Simulation summary

A Zr atom (bonded to 6 O at 2.12 to 2.27 Å; 2.1 Å from the defect's centre; 2.5 Å into the amorphous ZrO2 from the interface) at an O vacancy (charge -2; 1.9 Å into the amorphous ZrO2 from the interface) in a stack of a-ZrO2-coated a-Al2O3 was studied in HSE06 (remark: one small model of the interface; the atoms were relaxed in a higher electronic state), where its q_Zr (IAO, ground state) equals 1.34 e.